First-principles data

wurtzite InN, C$_{\mathrm{In}}$ center, charge +1, C relaxed off the site, no free-carrier scattering, 1e20 defects/cm³, averaged over directions; PBEsol (partly with r2SCAN force constants) + T-matrix and Boltzmann transport (remark: the same calculation in r2SCAN missed its lab check on dopants that give free carriers; the defect's scattering is probably a little low; from a small supercell, whose images affect the defect strongly; the host's gap nearly or wholly closes in this functional); reduction of the lattice thermal conductivity at 300 K: 78 %; added thermal resistivity at 300 K: 31 m K/kW
4H-SiC, Mn on C's site, 4H polytype, quasi-cubic (k) C site, charge +1, 2 unpaired electrons, Mn relaxed off the site, like an interstitial beside a vacancy, no free-carrier scattering, 1e20 defects/cm³, averaged over directions; HSE06 (partly with r2SCAN force constants) + T-matrix and Boltzmann transport (remark: the same calculation in r2SCAN missed its lab check on dopants that give free carriers; the defect's scattering is probably a little low; leaves out scattering by the defect's spin or reorientation; from a small supercell, whose images affect the defect strongly); reduction of the lattice thermal conductivity at 300 K: 66 %; added thermal resistivity at 300 K: 4.1 m K/kW
2H-AlN, Ta$_{\mathrm{Al}}$ center, charge +1, 1 unpaired electron, no free-carrier scattering, 1e20 defects/cm³, averaged over directions; r2SCAN + T-matrix and Boltzmann transport (remark: this method missed its lab check on dopants that give free carriers; the defect's scattering is probably a little low; leaves out scattering by the defect's spin or reorientation; the force constants are rough); reduction of the lattice thermal conductivity at 300 K: 70 %; added thermal resistivity at 300 K: 6.9 m K/kW
wurtzite ZnO (P63mc), interstitial Fe, charge +2, 4 unpaired electrons, no free-carrier scattering, 1e20 defects/cm³, averaged over directions; r2SCAN + T-matrix and Boltzmann transport (remark: this method missed its lab check on dopants that give free carriers; the defect's scattering is probably a little low; leaves out scattering by the defect's spin or reorientation); reduction of the lattice thermal conductivity at 300 K: 45 %; added thermal resistivity at 300 K: 17 m K/kW